Computed values

tetragonal Hf$_4$PbSiAs$_6$ [I$\bar{4}$2m]; rev-vdW-DF2; formation energy -0.55 eV/atom
Ti2Au2C [R-3m]; BLYP; density of states within about 0.2 eV of the Fermi level 0.471 states/eV per atom
hexagonal SrPt$_2$Cd$_3$ [P6/mmm]; PBEsol; density of states within about 0.2 eV of the Fermi level 0.375 states/eV per atom; shear modulus (Hill average) 35.81 GPa; Young's modulus (Hill average) 94.86 GPa; elastic constant C11 115.7 GPa; elastic constant C12 55.95 GPa; elastic constant C13 79.73 GPa
Co3RuPd4Si4 [I-42m]; PET-OMat-S (machine-learned potential); formation energy -0.49 eV/atom
ZnCd2Al2Te6 [P1]; HSE06; computed smallest direct gap 2.246 eV
monoclinic ordered Ge$_{0.75}$Sn$_{0.25}$ [C2/m]; r2SCAN (remark: without LO-TO splitting); highest zone-center phonon 276 cm-1
cubic IrPdCuGa [F$\bar{4}$3m]; HSE06 (remark: without LO-TO splitting); highest zone-center phonon 216 cm-1
HgHfN2 [R-3m]; PBEsol; volume 14.7 Å³/atom